AgAl2ClO3 (space group Cm, monoclinic) by HSE12 (remark: without LO-TO splitting) => highest zone-center phonon 899 cm⁻¹
Ir3Os (space group Cmmm, orthorhombic) by DFT (r2SCAN) => volume 14.1 Å³ per atom
AsBGaSb (space group I212121, orthorhombic) by hybrid DFT (HSE06) => density 5.710 g/cm³, mean distance to the nearest neighbour 2.258 Å, lattice constant a 5.470 Å, lattice constant b 5.520 Å, lattice constant c 10.68 Å, mean distance from As to its 2 nearest neighbours 2.131 Å
N3SrTi2 (space group Immm, orthorhombic) by DFT (r2SCAN) => density of states within about 0.2 eV of the Fermi level 0.351 states/eV per atom, Drude plasma energy (mean over directions) 2.872 eV, resistivity times mean free path, ρλ (mean over directions) 21.72 10⁻¹⁶ Ω m²
AlBGa2P4 (space group P3m1, trigonal), +1.5% biaxial strain parallel to (10-10) by DFT-PBEsol (remark: without LO-TO splitting) => highest zone-center phonon 670 cm⁻¹
Hf2TaC2 (space group R-3m) by optB88-vdW => density of states within about 0.2 eV of the Fermi level 0.699 states/eV per atom
half-Heusler AlLiSn by DFT (r2SCAN) => volume 21.9 Å³ per atom
Al4SnSb (space group P4/mmm) by revTPSS => formation energy 0.23 eV per atom
Ca2HgP2 (space group I4/mmm, tetragonal) by PBEsol+D3 => elastic constant C11 81.88 GPa, elastic constant C12 35.31 GPa, elastic constant C13 5.67 GPa, elastic constant C33 113.7 GPa, elastic constant C44 -3.26 GPa
orthorhombic LaYO3 (space group Pnma), at 3 GPa by PET-OMAD-S (machine-learned potential) => volume 14.9 Å³ per atom
Ti3Pt3Ge2Si (space group I-4m2) by PET-OMAD-S (machine-learned potential) => elastic constant C44 80.94 GPa, Poisson's ratio (Hill average) 0.329, longitudinal speed of sound in a polycrystal 5.000 km/s, transverse speed of sound in a polycrystal 2.525 km/s, elastic Debye temperature 327.6 K
GeO4Ti (space group Cmmm, orthorhombic), uniaxial [001] strain of -1.5% by DFT-PBEsol => calculated band gap 1.27 eV
Al2GeSe (space group I-42d, tetragonal), +3% biaxial strain parallel to (001) by EV93 => mean electronic relative permittivity 9.786, long-wavelength refractive index (mean over directions) 3.128
InAlSe2 (space group C2/c) by PET-OMAD-S (machine-learned potential) => formation energy -0.65 eV per atom
C3Ge8Sn (space group Pmm2, orthorhombic) by hybrid DFT (HSE06) => density of states within about 0.4 eV of the Fermi level 0.121 states/eV per atom
Mo3Nb2W (space group Cmm2, orthorhombic) by hybrid DFT (HSE06) => calculated band gap 0.00 eV